Simulation summary

Within RPBE//r²SCAN+rVV10, the reaction In(tfac)2* + Htfac(g) → In(tfac)3* + H* (on O) (tfac = trifluoroacetylacetonate) at a top In atom (originally bonded to 5 O) on clean In$_2$O$_3$(111), bixbyite (D5_3) structure (simulation cell with a 1.78 nm² cross-section parallel to the surface) (remark: not checked against measurements; a state may be metastable; crowded by its periodic images) is found to have a ΔE of ligand uptake of 0.24 eV.
The reaction Sc(NMe2)* + F* + Ga(NMe2)3(g) → Sc(NMe2)2* + GaF(NMe2)2(g) at a top Sc atom (originally bonded to 5 F) on 5-fold site on the ScF$_3$(100) surface (simulation cell with a 1.62 nm² cross-section parallel to the surface) was studied in RPBE//r²SCAN+rVV10 (remark: not checked against measurements; a state may be metastable), where its ΔE of ligand uptake equals 1.47 eV.
Within rev-vdW-DF2//r²SCAN+rVV10, the reaction Hf(acac)* + F* + Hacac(g) → Hf(acac)2* + HF(g) at a top Hf atom (originally bonded to already come out onto the surface, 6.3 Å from its site, and has 6 F) on fluorinated monoclinic HfO2(-111), with 18.3 F per nm² (in a rebuilt form of the surface, 1.31 nm² cell) (remark: not checked against measurements; the surface has many rebuilt forms, and lower ones may exist; the surface is metastable, as it has a lower form) is found to have a ΔE of ligand uptake of -0.59 eV.
Within RPBE//r²SCAN+rVV10, the reaction Al(NMe2)2* + F* + Ga(NMe2)3(g) → Al(NMe2)3* + GaF(NMe2)2(g) at a top Al atom (originally bonded to 3 F and 3 O) on α-Al$_2$O$_3$(0001) slab with a fluorinated surface holding 10.2 F per nm² (reconstructed surface, 1.37 nm² cell) (remark: not checked against measurements; a state may be metastable; the starting site has a lower form; the surface has many rebuilt forms, and lower ones may exist) is found to have a ΔE of ligand uptake of 1.12 eV.
Within r²SCAN+rVV10, the reaction Sn* + F* + Al(CH3)3(g) → Sn(CH3)* + AlF(CH3)2(g) at a top Sn atom (originally bonded to 5 O and 1 F) on fluorinated rutile SnO$_2$ (110) facet with 9.3 × 10¹⁴ F atoms/cm² (simulation cell with a 1.29 nm² cross-section parallel to the surface) (remark: not checked against measurements; a state may be metastable; sensitive to the slab's thickness) is found to have a ΔE of ligand uptake of -1.61 eV.
Within RPBE//r²SCAN+rVV10, the reaction Al(CH3)* + F* + Al(CH3)3(g) → Al(CH3)2* + AlF(CH3)2(g) at a top Al atom (originally bonded to 5 F) on amorphous AlF$_3$ (simulation cell with a 1.39 nm² cross-section parallel to the surface) (remark: not checked against measurements; a state may be metastable; one site of one small amorphous model) is found to have a ΔE of ligand uptake of 1.08 eV.
Within RPBE//r²SCAN+rVV10, the reaction Al* + F* + CH3OH(g) → Al(OCH3)* + HF(g) at a top Al atom (originally bonded to 4 F and 2 O) on amorphous AlOF (in a rebuilt form of the surface, 1.39 nm² cell) (remark: not checked against measurements; one site of one small amorphous model) is found to have a ΔE of ligand uptake of 0.33 eV.
The reaction Ti(acac)3* + F* + Hacac(g) → Ti(acac)4* + HF(g) at a top Ti atom (originally bonded to 4 O and 2 F) on fluorinated anatase TiO$_2$(101), with 10.3 F per nm² (simulation cell with a 1.16 nm² cross-section parallel to the surface) was studied in HSE06-D3(BJ)//r²SCAN+rVV10 (remark: not checked against measurements; a state may be metastable; crowded by its periodic images), where its ΔE of ligand uptake equals 0.66 eV.
The reaction Zr* + Htfac(g) → Zr(tfac)* + H* (on O) (tfac = trifluoroacetylacetonate) at a top Zr atom (originally bonded to 6 O) on bare monoclinic ZrO2(-111) (1.33 nm² cell) was studied in RPBE//r²SCAN+rVV10 (remark: not checked against measurements), where its ΔE of ligand uptake equals -0.86 eV.
Within HSE06-D3(BJ)//r²SCAN+rVV10, the reaction Zr(acac)3* + F* + Hacac(g) → Zr(acac)4* + HF(g) at a top Zr atom (originally bonded to 6 F) on β-ZrF$_4$(100) slab (simulation cell with a 1.54 nm² cross-section parallel to the surface) (remark: not checked against measurements; a state may be metastable; crowded by its periodic images) is found to have a ΔE of ligand uptake of 0.85 eV.
The reaction La(OiPr)* + F* + iPrOH(g) → La(OiPr)2* + HF(g) at a top La atom (originally bonded to 9 F) on LaF$_3$(0001) facet (simulation cell with a 1.33 nm² cross-section parallel to the surface) was studied in r²SCAN+rVV10 (remark: not checked against measurements), where its ΔE of ligand uptake equals 0.40 eV.
Within HSE06-D3(BJ)//r²SCAN+rVV10, the reaction Zn* + F* + CH4(g) → Zn(CH3)* + HF(g) at a top Zn atom (originally bonded to 4 F and 1 O) on fluorinated wurtzite ZnO(10-10) with 11.9 F/nm² (simulation cell with a 1.34 nm² cross-section parallel to the surface) (remark: not checked against measurements; the surface is metastable, as it has a lower form) is found to have a ΔE of ligand uptake of 1.44 eV.
The reaction Zr(hfac)3* + F* + Hhfac(g) → Zr(hfac)4* + HF(g) at a top Zr atom (originally bonded to 6 F) on β-ZrF$_4$(-111) slab (simulation cell with a 1.80 nm² cross-section parallel to the surface) was studied in r²SCAN+rVV10 (remark: not checked against measurements; a state may be metastable; crowded by its periodic images), where its ΔE of ligand uptake equals 1.03 eV.
The reaction Hf(CH3)* + F* + Al(CH3)3(g) → Hf(CH3)2* + AlF(CH3)2(g) at a top Hf atom (originally bonded to 5 F and 1 O) on amorphous HfO$_2$ surface with an F coverage of 6.7 nm⁻² (simulation cell with a 1.19 nm² cross-section parallel to the surface) was studied in r²SCAN+rVV10 (remark: not checked against measurements; a state may be metastable; one patch of a glass that a learned potential made; the surface is metastable, as it has a lower form), where its ΔE of ligand uptake equals 0.59 eV.
The reaction Co* + Hhfac(g) → Co(hfac)* + H* (on O) at a top Co atom (originally bonded to 5 O) on clean CoO(100) surface (simulation cell with a 1.42 nm² cross-section parallel to the surface) was studied in r²SCAN+rVV10 (remark: not checked against measurements), where its ΔE of ligand uptake equals -2.03 eV.
The reaction Si* + F* + iPrOH(g) → Si(OiPr)* + HF(g) at a top Si atom (originally bonded to 3 O and 1 F) on SiO$_2$(101) (α-cristobalite) with 4.9 F nm⁻² (simulation cell with a 1.63 nm² cross-section parallel to the surface) was studied in rev-vdW-DF2//r²SCAN+rVV10 (remark: not checked against measurements), where its ΔE of ligand uptake equals 0.16 eV.
The reaction Hf(CH3)2* + F* + CH4(g) → Hf(CH3)3* + HF(g) at a top Hf atom (originally bonded to 6 F) on amorphous HfOF2 (1.39 nm² cell) was studied in r²SCAN+rVV10 (remark: not checked against measurements; one site of one small amorphous model), where its ΔE of ligand uptake equals 2.67 eV.
Within RPBE//r²SCAN+rVV10, the reaction HfCl3* + F* + SiCl4(g) → HfCl4* + SiFCl3(g) at a top Hf atom (originally bonded to 6 F) on amorphous HfF$_4$ (simulation cell with a 1.39 nm² cross-section parallel to the surface) (remark: not checked against measurements; a state may be metastable; one site of one small amorphous model) is found to have a ΔE of ligand uptake of 0.42 eV.
Within RPBE//r²SCAN+rVV10, the reaction Mg(OCH3)* + Cl* + CH3OH(g) → Mg(OCH3)2* + HCl(g) at a top Mg atom (originally bonded to 5 Cl) on MgCl$_2$(10-14) facet (simulation cell with a 1.56 nm² cross-section parallel to the surface) (remark: not checked against measurements) is found to have a ΔE of ligand uptake of 0.55 eV.
The reaction Ni(NH3)* + NH3(g) → Ni(NH3)2* at the added Ni atom (originally bonded to 4 Cl) on NiCl2(10-14) with one added NiCl2 unit (1.44 nm² cell) was studied in rev-vdW-DF2//r²SCAN+rVV10 (remark: not checked against measurements; its electronic state is in doubt), where its ΔE of ligand uptake equals -1.09 eV.
The reaction Si* + F* + Hhfac(g) → Si(hfac)* + HF(g) at a top Si atom (originally bonded to 3 N and 1 F) on (0001) surface of β-Si$_3$N$_4$ covered with 6.0 F/nm² and 6.0 NH/nm² (simulation cell with a 1.50 nm² cross-section parallel to the surface) was studied in rev-vdW-DF2//r²SCAN+rVV10 (remark: not checked against measurements), where its ΔE of ligand uptake equals 0.70 eV.
Within HSE06-D3(BJ)//r²SCAN+rVV10, the reaction Zn* + PMe3(g) → Zn(PMe3)* at a top Zn atom (originally bonded to 4 Cl) on δ-ZnCl$_2$(100) surface (simulation cell with a 1.82 nm² cross-section parallel to the surface) (remark: not checked against measurements) is found to have a ΔE of ligand uptake of -1.15 eV.
Within HSE06-D3(BJ)//r²SCAN+rVV10, the reaction In* + CO(g) → In(CO)* at a top In atom (originally bonded to 6 F) on InF$_3$(01-12) facet (simulation cell with a 1.17 nm² cross-section parallel to the surface) (remark: not checked against measurements) is found to have a ΔE of ligand uptake of -0.25 eV.
The reaction Mg* + Hhfac(g) → Mg(hfac)* + H* (on O) at a top Mg atom (originally bonded to 5 O) on clean MgO(100) surface (simulation cell with a 1.41 nm² cross-section parallel to the surface) was studied in ωB97M-V//r²SCAN+rVV10 (remark: not checked against measurements), where its ΔE of ligand uptake equals -2.17 eV.